Crystal; Space group; Method; Result
Ca₂PdPt₃Zn₄; P4̄m2, no. 115; r²SCAN; "closest Pt–Zn contact distance 2.45 Å; closest Pd–Zn contact distance 2.51 Å; closest Ca–Zn contact distance 3.18 Å"
Cs4CuAgP2; C2/m; r2SCAN+rVV10; "closest Cu–P contact distance 2.23 Å; closest Ag–P contact distance 2.43 Å; closest Cs–Ag contact distance 3.61 Å"
Sc₄C₂Sb; Cmcm, no. 63; r²SCAN; "closest Sc–C contact distance 2.26 Å; closest Sc–Sb contact distance 2.88 Å"
Ba₃YRu₂O₉; P3̄m1, no. 164; r²SCAN; "closest Ru–O contact distance 1.93 Å; closest Y–O contact distance 2.21 Å; closest Ba–O contact distance 2.86 Å"
Co2NiSi; Fm-3m; r²SCAN; "closest Co–Ni contact distance 2.40 Å; closest Co–Si contact distance 2.40 Å"
Sc₄CuC₂S; P6̄m2, no. 187; r²SCAN; "closest Sc–C contact distance 2.30 Å; closest Sc–S contact distance 2.64 Å; closest Sc–Cu contact distance 2.79 Å"
Cs₅H₃I₂; C2/m, no. 12; r2SCAN+rVV10; "closest Cs–H contact distance 3.01 Å; closest Cs–I contact distance 3.81 Å"
BaScMgBi₂; I4̄m2, no. 119; r2SCAN+rVV10; "closest Mg–Bi contact distance 2.96 Å; closest Sc–Bi contact distance 2.96 Å; closest Ba–Bi contact distance 3.78 Å"
Zr₃AuC; Cmcm, no. 63; r²SCAN; "closest Zr–C contact distance 2.30 Å; closest Zr–Au contact distance 2.87 Å"
La₆CoBr₁₀; P1̄, no. 2; r2SCAN+rVV10; "closest La–Co contact distance 2.54 Å; closest La–Br contact distance 2.98 Å"
Pd3AgAu4; I4/mmm; r²SCAN; "closest Pd–Au contact distance 2.82 Å; closest Ag–Au contact distance 2.86 Å"
Mn₃FeNi₁₂; P4/mmm, no. 123; r²SCAN; "closest Fe–Ni contact distance 2.47 Å; Ni–Ni nearest-neighbor distance 2.47 Å; closest Mn–Ni contact distance 2.50 Å"